Simulation summary

crystal	space group	theory	shear sound speed (polycrystalline) [km s⁻¹]	Debye temperature derived from elastic moduli [K]
Ru2Ni4Al3Ge3	I4/mmm, No. 139	HSE06	2.963	428.2